isolated TiO$_2$(101) slab of 6 cation layers cleaved from bulk anatase (I41/amd), 2×1 cell, bare, doped with 1 Y for Ti and 1 interstitial H per 39 Å² cell, dopants in the second cation layer | one-shot HSE06 on r2SCAN+rVV10 orbitals and geometries (remark: not checked against measurements; one-shot gaps come out too wide in this compound; the k-mesh can miss a band edge) | electron affinity of the surface near the dopants: 3.99 eV | EA (far face): 4.22 eV | computed band gap (counting any surface states): 4.2 eV
unsupported (100) nanosheet comprising 6 cationic layers of antipolar Pbca-HfO$_2$, indexed on a 10.0 × 5.2 × 5.0 Å cell, at -3% biaxial strain, bare | HSE06 on r2SCAN+rVV10 geometries (remark: not checked against measurements; it may have no barrier to the lower form; only metastable; the k-mesh can miss a band edge) | electron affinity (EA) from the bulk conduction band minimum, higher-vacuum-level face: 2.98 eV | EA (bulk band edge, lower-vacuum-level surface): 2.92 eV
a free-standing (100) film of 6 cation layers cut from rutile (P42/mnm) SnO2, 2×1 cell, with 3 HF taken up on each face per 30 Å² cell | one-shot HSE06 on r2SCAN+rVV10 orbitals and geometries (remark: not checked against measurements; some molecules are loosely bound and turn easily; sensitive to the arrangement of H; the k-mesh can miss a band edge) | electron affinity (EA) based on the bulk conduction band edge, averaged over the top and bottom surfaces: 6.79 eV
a free-standing (001) film of 6 cation layers cut from antipolar orthorhombic (Pbca) ZrO2, indexed on a 10.1 × 5.3 × 5.1 Å cell, with 2 × (O replaced by 2 F) on each face per 53 Å² cell | one-shot HSE06 on r2SCAN+rVV10 orbitals and geometries (remark: not checked against measurements; the k-mesh can miss a band edge) | electron affinity (EA) based on the bulk conduction band edge, averaged over the top and bottom surfaces: 3.59 eV
freestanding Hf$_{0.5}$Zr$_{0.5}$O$_2$ membrane with (110) faces and 6 cation layers, derived from the tetragonal P42/nmc polymorph, indexed on a 3.6 × 3.6 × 5.2 Å cell, Hf and Zr in alternate planes, with 1 × (3 O replaced by 2 N) on each face per 26 Å² cell | r2SCAN+rVV10 (remark: not checked against measurements; it may have no barrier to the lower form; only metastable; the k-mesh can miss a band edge) | electron affinity (EA) from the bulk conduction band minimum, higher-vacuum-level face: 3.58 eV | EA (bulk band edge, lower-vacuum-level surface): 1.94 eV
isolated slab of 10 cation layers cleaved from bulk rutile GeO$_2$ (P42/mnm) along the (001) plane, 2×2 cell, with 8 H2O taken up on each face per 78 Å² cell | one-shot HSE06 on r2SCAN+rVV10 orbitals and geometries (remark: not checked against measurements; sensitive to the arrangement of H; the k-mesh can miss a band edge) | electron affinity (EA) based on the bulk conduction band edge, averaged over the top and bottom surfaces: 3.50 eV
unsupported (11$\bar{2}$0) slab of corundum-type α-Al$_2$O$_3$ (space group R$\bar{3}$c) containing 6 cation layers, indexed on a 4.8 × 4.8 × 13.0 Å cell, with 1 × (3 O replaced by 2 N) on each face per 36 Å² cell | r2SCAN+rVV10 (remark: not checked against measurements; the k-mesh can miss a band edge) | electron affinity (EA) based on the bulk conduction band edge, averaged over the top and bottom surfaces: 0.45 eV
a free-standing (111) film of 5 cation layers cut from cubic (fluorite, Fm-3m) CeO2, with 3 NH3 taken up on each face per 51 Å² cell | one-shot HSE06 on r2SCAN+rVV10 orbitals and geometries (remark: not checked against measurements; some molecules are loosely bound and turn easily; sensitive to the arrangement of H; one-shot gaps come out too wide in this compound; the k-mesh can miss a band edge) | electron affinity (EA) based on the bulk conduction band edge, averaged over the top and bottom surfaces: 1.33 eV